Simulation summary

| Crystal | Space group | Case | Theory | Remark | Result |
|---|---|---|---|---|---|
| CrAu5 | Cmmm | -1.5% biaxial strain in the (001) plane | HSE | - | cell volume per atom 17.2 A^3/atom |
| FeCo₂Sn₄ | I4/mmm, #139 | - | GGA-PBEsol | without LO-TO splitting | ω_max(Γ) 225 cm⁻¹ |